## YSc2InN4 [Pmmm]
r²SCAN results
remark: without LO-TO splitting
maximum zone-center phonon frequency (no LO-TO splitting): 617 cm^-1

## Ru6Pt6CuNi3 [Fmm2]
SevenNet-l3i5 (machine-learned potential) results
remark: without LO-TO splitting
maximum zone-center phonon frequency (no LO-TO splitting): 238 cm^-1

## Mg2Al2MnS6 [C2/m]
MACE-MPA-0 (machine-learned potential) results
remark: without LO-TO splitting
maximum zone-center phonon frequency (no LO-TO splitting): 367 cm^-1

## RuPdSb [F-43m]
PET-OMat-S (machine-learned potential) results
remark: without LO-TO splitting
maximum zone-center phonon frequency (no LO-TO splitting): 213 cm^-1

## IrBi2 [C2/m]
SevenNet-l3i5 (machine-learned potential) results
remark: without LO-TO splitting
maximum zone-center phonon frequency (no LO-TO splitting): 138 cm^-1

## Au5Zn4Sn [P4/mmm]
PET-OMat-S (machine-learned potential) results
remark: without LO-TO splitting
maximum zone-center phonon frequency (no LO-TO splitting): 147 cm^-1

## V2GaS4 [Fd-3m]
GGA-PBEsol results
remark: not the ground state; without LO-TO splitting
maximum zone-center phonon frequency (no LO-TO splitting): 360 cm^-1

## AuCu2Hg [I-4m2]
GGA-PBEsol results
remark: without LO-TO splitting
maximum zone-center phonon frequency (no LO-TO splitting): 163 cm^-1

## CrRh5 [P4/mmm]
PET-OMat-S (machine-learned potential) results
remark: without LO-TO splitting
maximum zone-center phonon frequency (no LO-TO splitting): 260 cm^-1

## V2WRu3Si3 [Amm2]
PET-OMat-S (machine-learned potential) results
remark: without LO-TO splitting
maximum zone-center phonon frequency (no LO-TO splitting): 459 cm^-1

## Ba5SnS6 [C2/m]
PET-OMat-S (machine-learned potential) results
remark: without LO-TO splitting
maximum zone-center phonon frequency (no LO-TO splitting): 225 cm^-1

## YLuIn2Al4 [P4/mmm]
GGA-PBEsol results
remark: without LO-TO splitting
maximum zone-center phonon frequency (no LO-TO splitting): 272 cm^-1